DFT results

| formula | system | functional | remark | thermochemical reaction threshold ΔE(0 K) [eV] |
|---|---|---|---|---|
| the gas-phase dissociative ionization e⁻ + SnMe(OH) → SnMe⁺ + OH + 2 e⁻ | - | B2GP-PLYP-D3(BJ)//ωB97X-D3(BJ) | not checked against measurements | 10.66 |
| gas-phase dissociative ionization e⁻ + TiCl4(OMe2) → TiCl4 + Me2O⁺ + 2 e⁻ | - | PBE0-D3(BJ)//ωB97X-D3(BJ) | not checked against measurements | 9.95 |
| the gas-phase dissociative electron attachment e⁻ + Si(allyl)H3 → Si(allyl)H2 + H⁻ | - | PBE0-D3(BJ)//ωB97X-D3(BJ) | not checked against measurements | 3.10 |
| the gas-phase dissociative ionization e⁻ + YH3 → YH2⁺ + H + 2 e⁻ | - | CCSD(T)//ωB97X-D3(BJ) | not checked against measurements | 9.29 |
| dissociative ionization of gaseous OsCl4 into OsCl3 + Cl⁺ + 2 e⁻ by electron impact | - | CCSD(T)//ωB97X-D3(BJ) | not checked against measurements; a ground state's spin is unsure | 15.62 |
| gas-phase dissociative electron attachment e⁻ + Rh(MeCp)2 → Rh(MeCp) + MeCp⁻ | - | ωB97M-V//ωB97X-D3(BJ) | not checked against measurements | 2.12 |
| gas-phase DEA channel AlH2(SiH3) + e⁻ → AlH2 + SiH3⁻ | - | CCSD(T)//ωB97X-D3(BJ) | not checked against measurements | 1.60 |
| the gas-phase dissociative ionization e⁻ + EtC≡CEt → CH3CH2CC + C2H5⁺ + 2 e⁻ | parent molecule: 3-hexyne | ωB97M-V//ωB97X-D3(BJ) | - | 13.41 |
| reaction GeH2(OH2)(g) + e⁻ → GeH(OH2)⁺(g) + H(g) + 2e⁻ | - | r2SCAN-D4//ωB97X-D3(BJ) | not checked against measurements | 9.53 |
| dissociative ionization of gaseous FeI(CO)4 into Fe(CO)4 + I⁺ + 2 e⁻ by electron impact | - | ωB97M-V//ωB97X-D3(BJ) | not checked against measurements; includes a large, rough spin-orbit shift; a ground state's spin is unsure | 12.50 |
| gas-phase dissociative ionization e⁻ + PbMe → Pb + CH3⁺ + 2 e⁻ | - | CCSD(T)//ωB97X-D3(BJ) | not checked against measurements; an atom's spin-orbit lowering may be too small | 11.39 |
| ion-pair production in the gas phase (e + IrO3 → IrO2⁺ + O⁻ + e) | - | B2GP-PLYP-D3(BJ)//ωB97X-D3(BJ) | not checked against measurements; the double hybrid and the other functionals disagree; spin-contaminated | 12.44 |
| the gas-phase ion-pair formation e⁻ + InMe3(NMe3) → InMe2(NMe3)⁺ + CH3⁻ + e⁻ | - | PBE0-D3(BJ)//ωB97X-D3(BJ) | not checked against measurements | 7.71 |
| gas-phase dissociative ionization e⁻ + tBuCl → tBu⁺ + Cl + 2 e⁻ | parent molecule: tert-butyl chloride | CCSD(T)//ωB97X-D3(BJ) | - | 10.42 |
| gas-phase dissociative ionization e⁻ + Ta(NtBu)F3 → Ta(NtBu)F2⁺ + F + 2 e⁻ | - | ωB97M-V//ωB97X-D3(BJ) | not checked against measurements | 14.36 |
| dissociative ionization of gaseous SiFClI into SiFCl + I⁺ + 2 e⁻ by electron impact | - | B2GP-PLYP-D3(BJ)//ωB97X-D3(BJ) | not checked against measurements | 11.60 |